Computed values

formula & space group & functional & ΔE$_f$ [eV/atom] & expt. \\
\hline
cubic CoSe & F-43m & r²SCAN & -0.30 & CoSe (P63/mmc): formation enthalpy -14.6 kcal/mol, or -0.317 eV/atom (298 K) \\